Computed values

PS$_2$ [P2$_1$]
functional: HSE06
calculated bandgap energy: 2.37 eV

BaGeSe$_3$ [Cmce]
functional: HSE06
calculated bandgap energy: 1.67 eV